First-principles data

Task: estimate the DFT (r2SCAN) result for Ba3LaRu2O9 (space group P63/mmc).
Answer: number of electrons in occupied 5p states per Ba atom 5.9, DOS-weighted average of E − E_VBM over occupied Ba 5p states -12.30 eV, number of electrons in occupied 5d states per La atom 1.3, DOS-weighted average of E − E_VBM over occupied La 5d states -3.67 eV, number of electrons in occupied 4f states per La atom 0.3 and DOS-weighted average of E − E_VBM over occupied La 4f states -2.76 eV